crystal & space group & theory & remark & result \\
\hline
BiIn₂SbTe₆ & #8 & PET-OMat-S+D3(BJ) (machine-learned potential) & - & min. optical phonon freq. at Γ (imag. as negative) 31.07 cm⁻¹ \\
Ti₂ZrCN₂ & #107 & PET-OMat-S (machine-learned potential) & - & min. optical phonon freq. at Γ (imag. as negative) 187.6 cm⁻¹ \\
WCr₂Si₆ & #21 & DFT-PBEsol & - & min. optical phonon freq. at Γ (imag. as negative) 172.1 cm⁻¹ \\
Co4HfZrSi4 & C2/m & MACE-MPA-0 (machine-learned potential) & - & min. optical phonon freq. at Γ (imag. as negative) 70.58 cm⁻¹ \\
ordered W₀.₅Mo₀.₅Si₂ & #59 & PET-OMat-S (machine-learned potential) & - & min. optical phonon freq. at Γ (imag. as negative) 131.1 cm⁻¹ \\
TiPdSi₂ & #26 & DFT-PBEsol & - & min. optical phonon freq. at Γ (imag. as negative) 92.08 cm⁻¹ \\
Ga2TeSe & P3m1 & PET-OMat-S+D3(BJ) (machine-learned potential) & - & min. optical phonon freq. at Γ (imag. as negative) 19.74 cm⁻¹ \\
RuCuAl4 & P4/nmm & PET-OMat-S (machine-learned potential) & - & min. optical phonon freq. at Γ (imag. as negative) 24.04 cm⁻¹ \\
ordered LiTa₀.₅Nb₀.₅O₃ & #38 & DFT-PBEsol & - & min. optical phonon freq. at Γ (imag. as negative) 60.71 cm⁻¹; one-third of the trace of the high-frequency dielectric tensor 3.359; static refractive index n(0) averaged over directions 1.833 \\
SrLa & #187 & DFT-PBEsol & - & min. optical phonon freq. at Γ (imag. as negative) 54.54 cm⁻¹ \\
Ni₂AuSn & #63 & DFT-PBEsol & - & min. optical phonon freq. at Γ (imag. as negative) 48.41 cm⁻¹ \\
La₂ScInO₆ & #14 & SevenNet-0 (machine-learned potential) & - & min. optical phonon freq. at Γ (imag. as negative) 72.81 cm⁻¹ \\
TaVP₂ & #44 & DFT-PBE & - & min. optical phonon freq. at Γ (imag. as negative) 175.3 cm⁻¹ \\
Hf₂PtNiGe₂ & #160 & DFT-PBEsol & - & min. optical phonon freq. at Γ (imag. as negative) 87.09 cm⁻¹ \\
Sn₂GeSe₆ & #12 & MACE-MPA-0+D3(BJ) (machine-learned potential) & - & min. optical phonon freq. at Γ (imag. as negative) 28.36 cm⁻¹ \\
Zr3WRu2Si3 & Amm2 & PET-OMat-S (machine-learned potential) & - & min. optical phonon freq. at Γ (imag. as negative) 125.9 cm⁻¹ \\
PdPtSi₂ & #31 & MACE-MPA-0 (machine-learned potential) & - & min. optical phonon freq. at Γ (imag. as negative) 47.50 cm⁻¹ \\
ordered Si₂.₅Ge₁.₅C & #119 & MACE-MPA-0 (machine-learned potential) & doubtful: it relaxed to a cell whose proportions differ from the given one's by over 8% & min. optical phonon freq. at Γ (imag. as negative) 70.43 cm⁻¹ \\
Fe₂PtPd & #47 & EAM (force field) & - & min. optical phonon freq. at Γ (imag. as negative) 81.76 cm⁻¹ \\
MnFe2Co & P3m1 & PET-OMat-S (machine-learned potential) & - & min. optical phonon freq. at Γ (imag. as negative) 147.8 cm⁻¹ \\
KNiFeAs₂ & #119 & MACE-MPA-0 (machine-learned potential) & - & min. optical phonon freq. at Γ (imag. as negative) 98.62 cm⁻¹ \\
ordered Ba₀.₅Sr₀.₅ZrO₃ & #121 & MACE-MPA-0+D3(BJ) (machine-learned potential) & - & min. optical phonon freq. at Γ (imag. as negative) -59.76 cm⁻¹ \\
GaVC₂ & #186 & DFT-PBEsol & - & min. optical phonon freq. at Γ (imag. as negative) 78.10 cm⁻¹ \\
MnCoPd2 & Pmmm & DFT-PBE & - & min. optical phonon freq. at Γ (imag. as negative) 95.61 cm⁻¹ \\
MgLu & #187 & PET-MAD-S 1.6 (machine-learned potential) & - & min. optical phonon freq. at Γ (imag. as negative) 106.7 cm⁻¹ \\
WMo₆ & #12 & PET-MAD-S 1.6 (machine-learned potential) & - & min. optical phonon freq. at Γ (imag. as negative) 95.89 cm⁻¹ \\
Hf₂ZrCN₂ & #107 & SevenNet-0 (machine-learned potential) & - & min. optical phonon freq. at Γ (imag. as negative) 92.36 cm⁻¹ \\
ordered Cd₀.₂Hg₀.₈S & #119 & DFT-PBE & - & min. optical phonon freq. at Γ (imag. as negative) 23.66 cm⁻¹ \\
SnGe₂Se₂Te & #156 & PET-OMAD-S (machine-learned potential) & - & min. optical phonon freq. at Γ (imag. as negative) 52.93 cm⁻¹ \\
SnGePCl & #31 & rev-vdW-DF2 & - & min. optical phonon freq. at Γ (imag. as negative) -37.27 cm⁻¹ \\
Au3CuIn2 & P4mm & DFT-PBEsol & - & min. optical phonon freq. at Γ (imag. as negative) 41.70 cm⁻¹ \\
WMo₂Si₆ & #21 & SevenNet-0 (machine-learned potential) & - & min. optical phonon freq. at Γ (imag. as negative) 82.60 cm⁻¹ \\